DFT results

* a-In2O3, In atom (with a share of the trapped electrons; neighbours O at 2.15, 2.17 and 2.31 Å; nearest metal In at 2.99 Å; 1.66 Å from the defect) at an O vacancy with one H 2.5 Å away (charge -1; as H on metal; the missing O was bonded to 3 In; the metals nearest to the vacant site are In at 1.7 Å, In at 2.0 Å, In at 2.5 Å, In at 3.3 Å and In at 4.0 Å): DFT-r2SCAN (remark: not checked against measurements; a learned potential made the glass; it may ionize in a larger cell; metals trap two of the electrons, and in HSE06 such forms are almost never as stable as charge +1; without the cell's charged background, about 0.2 eV higher per unit of positive charge; with the core hole its sign may differ) In 1s binding energy shift without final-state effects, relative to the In average in the defect-free film 0.35 eV, initial-state In 1s core-level binding energy shift relative to the same atom in the defect-free structure 0.15 eV
* amorphous InGaZnO_x (In/Ga/Zn molar ratio 4/1/1), In atom (bonded to 5 O and 1 H; to 6 O without the defect; 1.98 Å from the defect) at interstitial H (charge -1; as H on metal; nearest metals Ga at 1.6 Å, In at 2.0 Å, In at 3.1 Å, In at 3.3 Å and In at 3.4 Å): DFT-r2SCAN (remark: not checked against measurements; a learned potential made the glass; usually not the lowest form at this charge; includes a lasting rearrangement of the glass; without the cell's charged background, about 0.2 eV higher per unit of positive charge; with the core hole its sign may differ) In 1s binding energy shift without final-state effects, relative to the In average in the defect-free film 0.31 eV, initial-state In 1s core-level binding energy shift relative to the same atom in the defect-free structure 0.32 eV
* amorphous InGaZnO_x (In/Ga/Zn molar ratio 3/1/1), In atom (bonded to 6 O; 3.87 Å from the defect) at an O vacancy (charge +2; the missing O was bonded to 2 In and 2 Zn; nearest metals Zn at 2.2 Å, In at 2.5 Å, Zn at 2.6 Å, In at 2.7 Å and Zn at 3.6 Å): DFT-r2SCAN (remark: not checked against measurements; a learned potential made the glass; without the cell's charged background, about 0.2 eV higher per unit of positive charge; with the core hole its sign may differ) In 1s binding energy shift without final-state effects, relative to the In average in the defect-free film 0.07 eV, initial-state In 1s core-level binding energy shift relative to the same atom in the defect-free structure 0.15 eV
* amorphous In-Ga oxide (In:Ga = 1:2), In atom (bonded to 5 O; to 6 O without the defect; 3.12 Å from the defect) at an O vacancy (charge 0; the missing O was bonded to 3 Ga; nearest metals Ga at 1.5 Å, Ga at 1.6 Å, Ga at 2.6 Å, In at 3.1 Å and Ga at 3.4 Å): DFT-r2SCAN (remark: not checked against measurements; a learned potential made the glass; with the core hole its sign may differ) In 1s binding energy shift without final-state effects, relative to the In average in the defect-free film -0.06 eV, initial-state In 1s core-level binding energy shift relative to the same atom in the defect-free structure 0.16 eV
* a-InZnO (In:Zn = 5:1), In atom (bonded to 5 O; 3.49 Å from the defect) at an O vacancy with one H 2.8 Å away (charge -1; as H on metal; the missing O was bonded to 2 In and 1 Zn; the metals nearest to the vacant site are In at 1.8 Å, Zn at 1.9 Å, In at 2.5 Å, Zn at 2.7 Å and In at 3.6 Å): DFT-r2SCAN (remark: not checked against measurements; a learned potential made the glass; it may ionize in a larger cell; metals trap two of the electrons, and in HSE06 such forms are almost never as stable as charge +1; without the cell's charged background, about 0.2 eV higher per unit of positive charge; with the core hole its sign may differ) In 1s binding energy shift without final-state effects, relative to the In average in the defect-free film 0.02 eV, initial-state In 1s core-level binding energy shift relative to the same atom in the defect-free structure 0.01 eV
* a-InGaO (In:Ga = 1:1), In atom (with a share of the trapped electrons; neighbours O at 2.11, 2.14, 2.28, 2.29 and 2.47 Å; nearest metal Ga at 2.69 Å; 2.0 Å from the defect) at an O vacancy holding one H (charge -1; as H on metal; the missing O was bonded to 3 In and 1 Ga; nearest metals Ga at 1.7 Å, In at 2.0 Å, In at 2.4 Å, In at 2.7 Å and In at 2.9 Å): DFT-r2SCAN (remark: not checked against measurements; a learned potential made the glass; the structure isn't a minimum in HSE06; it may ionize in a larger cell; metals trap two of the electrons, and in HSE06 such forms are almost never as stable as charge +1; without the cell's charged background, about 0.2 eV higher per unit of positive charge; with the core hole its sign may differ) In 1s binding energy shift without final-state effects, relative to the In average in the defect-free film -0.26 eV, initial-state In 1s core-level binding energy shift relative to the same atom in the defect-free structure 0.18 eV
* a-InGaO (In:Ga = 3:1), In atom (bonded to 6 O; 3.49 Å from the defect) at an O vacancy (charge 0; the missing O was bonded to 2 In and 1 Ga; nearest metals In at 1.9 Å, In at 2.1 Å, Ga at 2.1 Å, In at 3.4 Å and In at 3.5 Å): DFT-r2SCAN (remark: not checked against measurements; a learned potential made the glass; it may ionize in a larger cell; with the core hole its sign may differ) In 1s binding energy shift without final-state effects, relative to the In average in the defect-free film 0.36 eV, initial-state In 1s core-level binding energy shift relative to the same atom in the defect-free structure 0.10 eV
* amorphous InGaZnO_x (In/Ga/Zn molar ratio 2/1/3), In atom (bonded to 6 O; 3.61 Å from the defect) at an O vacancy (charge 0; the missing O was bonded to 2 In and 1 Zn; nearest metals Zn at 1.3 Å, In at 2.1 Å, In at 2.2 Å, Ga at 2.9 Å and Ga at 3.0 Å): DFT-r2SCAN (remark: not checked against measurements; a learned potential made the glass; with the core hole its sign may differ) In 1s binding energy shift without final-state effects, relative to the In average in the defect-free film 0.27 eV, initial-state In 1s core-level binding energy shift relative to the same atom in the defect-free structure 0.02 eV